Simulation summary

Compound	Symmetry	System	Theory	Remark	Result
tetragonal moly disilicide	-	yttrium substitutional on molybdenum (YMo)	DFT (PBEsol)	not checked against measurements	hydrostatic strain-induced shift in formation energy at ΔV/V = -1.5% 275 meV; hydrostatic strain-induced shift in formation energy at ΔV/V = +1.5% -273 meV; formation energy shift under -2% in-plane biaxial strain on (001) 412 meV; formation energy shift under +2% in-plane biaxial strain on (001) -490 meV; strain-induced shift in formation energy, uniaxial stress along [100], ε = -1% 68 meV; strain-induced shift in formation energy, uniaxial stress along [100], ε = +1% -98 meV
gaseous PtCl2(CO)	-	-	ωB97X-D3(BJ)	-	electric dipole magnitude 1.05 D
otherwise H-terminated Si(110)	-	reaction GeH4(g) → GeH3* + H* (dissociative adsorption) at two top atoms that surface each other across a trough (bare Si and bare Si), cell cross-section 1.25 nm² parallel to the surface	r2SCAN+rVV10	this method missed its lab check on barriers; a barrierless path may exist; the saddle may be that of another motion	activation barrier relative to the adsorbed state 0.02 eV; apparent activation energy (TS relative to the separated reactants) -0.08 eV; activation energy of the reverse reaction 2.41 eV; energetic span of the reaction path (largest rise from any state to a later one) 0.02 eV
180° domain wall on (100) in polar orthorhombic (Pca21) HfO2	-	with the tetragonal pattern reversed and the polar layers in register, strained across the polar axis by 0% along a and +3% along b	HSE06 on r2SCAN+rVV10 geometries	not checked against measurements	domain wall energy 356.7 mJ/m²; coherent wall-motion barrier per step with O passing through the cation plane 34.0 mJ/m²
Se on Mo's site in free-standing monolayer 2H-MoSe2	-	-	hybrid DFT (HSE06)	may be a broken-symmetry spin state; such sites, shapes and spins missed their lab check	net spin magnetic moment (q = 0) 0.0 μB; net spin magnetic moment (q = -2) 0.0 μB
magnesium monoxide (MgO)	Fm-3m, No. 225	sodium substitutional on magnesium (NaMg), q = -1, defect density 1×10²⁰ cm⁻³, without phonon-carrier scattering	r2SCAN + T-matrix and Boltzmann transport	this method missed its lab check on dopants that give free carriers; the defect's scattering is probably a little low	lattice thermal conductivity κL at 300 K for a boundary mean free path of 20 nm 18.4 W/(m·K); lattice thermal conductivity κL at 300 K for a boundary mean free path of 100 nm 30.3 W/(m·K); lattice thermal conductivity κL at 300 K for a boundary mean free path of 1000 nm 41.5 W/(m·K)
P21/c HfO2 with 12.5% of the cations replaced by Ga and 12.5% by Nb	-	σ = 0, single SQS configuration, Hf24Ga4Nb4O64	DFT (r2SCAN)	not checked against measurements	shortest cell edge in the pseudocubic setting 5.070 Å; intermediate pseudocubic lattice constant 5.093 Å; pseudocubic long-axis length 5.310 Å
Al3Sc	Pm-3m	Pd on Sc's site	RPBE	not checked against measurements	ΔEf relative to the most stable Pd site (Al-rich limit set by E_f = 0 for a native defect) 0.00 eV; ΔEf relative to the most stable Pd site (Sc-rich limit set by E_f = 0 for a native defect) 2.96 eV; relative formation energy of Pd (most stable site = 0) at chemical potentials midway between the two limits 1.48 eV
palladium cluster containing 6 atoms, supported on molybdenum(110)	-	best structure from the search, no reaction with the substrate	r2SCAN+rVV10	this method missed its lab check; this method wrongly makes the bulk metal magnetic	formation energy per atom relative to the bulk metal -0.53 eV
polar orthorhombic (Pca21) HfO2 with Sn on 6.25% of the cation sites	-	(111) film at 0% biaxial strain, one quasi-random Hf30Sn2O64 cell	DFT (LDA)	not checked against measurements	unit-cell parameter a 5.188 Å; b-axis lattice constant 4.974 Å; c-axis lattice parameter 4.998 Å
non-crystalline Al2O3 with 7.2 surface OH groups per square nanometer	-	HfCl4 adsorbed on a full inhibitor layer of aniline (bound by aniline + OH* → C6H6N* + H2O; 4.5 per nm²), less one molecule per cell,, cell footprint 1.11 nm²	transition-state theory on optB88-vdW//r2SCAN+rVV10	not checked against measurements; one patch of a glass that a learned potential made; the slab has a lower form; with estimated vibrations	activation energy of non-dissociative desorption at 250 °C (Arrhenius) 1.28 eV; common logarithm of k_des in s⁻¹ for the molecularly adsorbed species leaving intact at 150 °C 1.8; common logarithm of k_des in s⁻¹ for the molecularly adsorbed species leaving intact at 250 °C 4.7; common logarithm of k_des in s⁻¹ for the molecularly adsorbed species leaving intact at 350 °C 6.7
TiN/o-Hf0.5Zr0.5O2/TiN stack in short circuit ((001)-oriented Pca2_1 film, Ti-terminated (111) electrodes)	-	8 cation planes thick, ordered alloy, rock-salt TiN strained to fit the film, abrupt single-domain model, polarization counted from cubic fluorite, with 1 O removed for each outermost cation at its top interface, polarized toward the top interface	LDA on r2SCAN+rVV10 geometries	the same calculation in HSE06 missed its lab check; a band edge is near the Fermi level in r2SCAN+rVV10, so carriers may spill into the film	electron SBH at the interface on the tail side of the polarization vector 0.66 eV; electron SBH at the interface on the head side of the polarization vector 0.19 eV; hole Schottky barrier height with polarization pointing away from the interface 3.30 eV; hole injection barrier at the electrode to which the polarization points 3.77 eV
aqueous half-reaction [MoCl3(OH)(H2O)2] + H⁺ + e⁻ ⇌ [MoCl3(H2O)3]	-	-	ωB97M-V/SMD//B3LYP-D4 with no outer waters	this method missed its lab check; the method's mean absolute error on like measurements is 0.49 V	E°_red (vs. SHE) 0.56 V
gas-phase ligand-exchange intermediate (reactants MoO2Br2 + AlCl3, products MoO2BrCl + AlBrCl2)	-	2S+1 = 1, both reactant-side and product-side bonds present	ωB97X-D3(BJ)	-	S − ΣS(free reactants) at 298 K, 1 bar -160.1 J/(mol K); sum of Hirshfeld charges on the atoms of the first reactant 0.13 e
amorphous In-Zn-O with In:Zn = 1:2	-	O atom (bonded to 2 In and 2 Zn; 3.01 Å from the defect) at an O vacancy (charge 0; the missing O was bonded to 2 In and 3 Zn; nearest metals Zn at 2.0 Å, In at 2.0 Å, Zn at 2.1 Å, In at 2.2 Å and Zn at 2.5 Å)	LAK on r2SCAN geometries	such values missed their lab check; a learned potential made the glass; it may ionize in a larger cell	C_Q(¹⁷O) 1.92 MHz
bare TiN(100)	-	reaction MoCl5 → MoCl4* + Cl* at a full inhibitor layer of benzotriazole (bound by benzotriazole → C6H4N3* + ½ H2; 5.0 per nm²), 1.78 nm² cell	optB88-vdW//r2SCAN+rVV10	not checked against measurements; from a constrained structure, not a true saddle; its electronic state is in doubt; the adsorbed precursor is ionized, so this holds only at about one per cell	activation energy from the adsorbed state 4.87 eV